{"formula": "InRh2Pu2", "sg": "P4/mbm, No. 127", "case": "+3% shear strain between [110] and [001]", "xc": "DFT (PBEsol)", "mean distance to the nearest neighbour [Å]": 2.768, "shortest distance from Pu to its first shell of neighbours [Å]": 2.726, "longest distance from Pu to its first shell of neighbours [Å]": 2.957}
{"formula": "C6H8O2", "sg": "C2/c, No. 15", "case": "at 2 GPa", "xc": "HSE06+D3(BJ)", "theoretical band gap [eV]": 3.3}